DFT results

Q: What does HSE06 on r²SCAN geometries give for an O atom (bonded to 3 Ga; 3.12 Å from the defect) at an O vacancy holding one H (charge -1; as H on metal; the missing O was bonded to 3 Ga; nearest metals Ga at 1.3 Å, Ga at 1.6 Å, Ga at 2.6 Å, Ga at 3.5 Å and Ga at 3.5 Å) in Ga₂O₃ in the amorphous state (remark: such values missed their lab check; a learned potential made the glass; metals trap two of the electrons, and in HSE06 such forms are almost never as stable as charge +1)?
A: The NQCC C_Q for ¹⁷O is 4.75 MHz.